Calculated properties

formula  symmetry  case  functional  magnetic moment [μ_B/atom]
CrOCl  -  nanosheet, both in-plane lattice constants changed by +2.4%  HSE06  1.00
NaTmO2  I41/amd  -1.5% biaxial strain in the (001) plane  GGA-PBE  0.50
Fe3Co3AsP2  Pm  -  GGA-PBE  0.70
RhCo  R-3m  +1.6% uniaxial strain along [0001]  r²SCAN  1.38